First-principles data

crystal, space group, case, method, remark, energy relative to the Pmm2 ordering [meV/atom]
ordered Ga0.5Al0.5As0.25Sb0.75, Fmm2, Aem2 ordering, DFT (LDA), doubtful: it includes the strain energy of another functional's geometry, -2.997
ordered TiS0.5Se1.5, Cm, -, MACE-MPA-0 (machine-learned potential), doubtful: it includes the strain energy of another functional's geometry, -1.140
In2GaBP4, Aem2, -, DFT-HSE06, -, -34.44
ordered Zn0.75Hg0.25Se, Pmm2, Pm ordering, DFT-r2SCAN, -, 0.001
SiSSe, P2221, -, HSE06+D3, -, -14.16